Q: What does r2SCAN+rVV10 give for triclinic Sc2Te3 (scandium(III) telluride) (space group P-1)?
A: The elastic constant (C11) is 79.9 GPa, the elastic constant (C12) is 22.8 GPa, the elastic constant (C13) is 25.3 GPa, the elastic constant (C22) is 80.0 GPa, the elastic constant (C23) is 25.4 GPa and the elastic constant (C33) is 73.7 GPa.

Q: What does r2SCAN give for hexagonal GaMo4SiC2 (space group P-6m2)?
A: The reflectance (450 nm) is 45 %, the reflectance (550 nm) is 56 %, the reflectance (633 nm) is 61 % and the reflectance (650 nm) is 61 %.

Task: estimate the r2SCAN result for hexagonal ZnRh3Y2 (space group P63/mmc).
Answer: quadrupole coupling size (Zn) 14.9 MHz and highest NQR line (Zn) 4.46 MHz

Task: estimate the r2SCAN+rVV10 result for monoclinic Cu5SbCl12 (space group C2/m).
Answer: largest spin moment within a sphere 0.56 μB